GaSiTe4 in I-4, No. 82 was studied in r2SCAN meta-GGA, where its a equals 6.029 angstrom and its c equals 10.74 angstrom.
Within r2SCAN meta-GGA, Ba substituting for Rb in Rb2CdSnCl6 in R-3 (1 in 8) is found to have an a of 7.671 angstrom, a c of 18.11 angstrom, an average bond length at the dopant site (9 nearest neighbors) of 3.355 angstrom and a volume change per atom of 1.111 %.
Cs2PdSeTe in Cm, No. 8 was studied in HSE06 hybrid DFT, where its a equals 9.071 angstrom, its lattice constant b equals 11.09 angstrom and its c equals 3.976 angstrom.
Within HSE06+D3, a B-for-C substitution (B_C) in NaCN4H3O in Pmma, No. 51 (site fraction 1/4) is found to have an a of 6.244 angstrom, a lattice constant b of 5.827 angstrom, a c of 5.627 angstrom, a mean nearest-neighbor distance dNN of the dopant site of 1.180 angstrom and a volume change per atom of 0.112 %.